DFT results

V_O near the a-SiO$_{2}$/a-InGaZnO$_{4}$ interface, 3.1 Å into the amorphous InGaZnO4 from interface 2, total charge 0, reaction: the O vacancy + H2 → 2 H on its cations by r²SCAN+rVV10 (remark: one path at one site in one model; an end point may not be fully relaxed; more than one step, with one saddle converged; not checked against measurements) -> transition-state energy, E$_{TS}$, with the bare neutral site and H$_{2}$ in the gas phase as the energy zero 1.20 eV
an O vacancy near the interface of amorphous HfO2 on amorphous InGaZnO4, 0.5 Å into the amorphous InGaZnO4 from interface 2, total charge 0, reaction: the O vacancy + H2 → 2 H on its cations by r²SCAN+rVV10 (remark: one path at one site in one model; the H2 is bound to the site; not checked against measurements) -> transition-state energy, E$_{TS}$, with the bare neutral site and H$_{2}$ in the gas phase as the energy zero 1.06 eV, ΔE$_{FS}$ vs. neutral site + H$_{2}$(g) 0.45 eV
O vacancy near the interface of SiO$_{2}$-on-Si(001) (structure model 2), 1.4 Å into the Si from interface 1, total charge 0, reaction: Si-Si + H2 → Si-H + H-Si by HSE06 (remark: one path at one site in one model; may include a change elsewhere in the stack; not checked against measurements) -> transition-state energy, E$_{TS}$, with the bare neutral site and H$_{2}$ in the gas phase as the energy zero 2.34 eV, ΔE$_{FS}$ vs. neutral site + H$_{2}$(g) 0.44 eV
an O vacancy near the interface of amorphous HfO2 on amorphous SiO2, 2.0 Å into the amorphous HfO2 from interface 1, total charge 0, reaction: among the atoms of the O vacancy + H2, a step that breaks Hf-H, Hf-O, Hf-H, Hf-O, Hf-O and Hf-H and forms Hf-O, Hf-H, Hf-O, Hf-O, Hf-O, Hf-O, Hf-H, Hf-H and O-Si by r²SCAN (remark: one path at one site in one model; a more direct path may be much lower; may include a change elsewhere in the stack; a doubtful saddle; no saddle lies above both ends; not checked against measurements) -> transition-state energy, E$_{TS}$, with the bare neutral site and H$_{2}$ in the gas phase as the energy zero 0.17 eV